Calculated properties

According to LDA, orthorhombic Ta₂W₂GeSi₇ (Imm2) (remark: doubtful: it includes the strain energy of another functional's geometry) has a formation enthalpy of -0.4 eV/atom.

At the PET-OMAD-S (machine-learned potential) level, orthorhombic AlBN₂ (Cmm2) (remark: doubtful: it includes the strain energy of another functional's geometry) shows a formation enthalpy of -0.9 eV/atom.

At the LDA level, tetragonal IrCo₂ (I4/mcm) (remark: doubtful: it includes the strain energy of another functional's geometry) shows a formation enthalpy of 0.5 eV/atom.

At the PET-OMat-S (machine-learned potential) level, monoclinic Cs₄PbSnSe₆ (Cm) shows a formation enthalpy of -0.9 eV/atom.